{"formula": "PbFCl-type BiOBr", "case": "two-dimensional structure, 2 ML", "xc": "optB86b-vdW", "conduction band minimum below the vacuum level [eV]": 5.0}
{"formula": "rhombohedral Bi₂Te₃", "sg": "R3̄m", "case": "two-dimensional structure, number of layers: 1", "experiment": "Bi2Te3 (R-3m): electron affinity 5.2 eV", "xc": "vdW-DF-cx", "conduction band minimum below the vacuum level [eV]": 4.4}
{"formula": "monoclinic GeSiO₄ (001)", "sg": "P2₁/c", "case": "4.7 Å slab", "xc": "PBEsol", "conduction band minimum below the vacuum level [eV]": 4.0}
{"formula": "orthorhombic SnGeSe₂", "sg": "Pmc2₁", "case": "two-dimensional structure, 2 ML", "xc": "HSEsol", "remark": "doubtful", "conduction band minimum below the vacuum level [eV]": 4.0}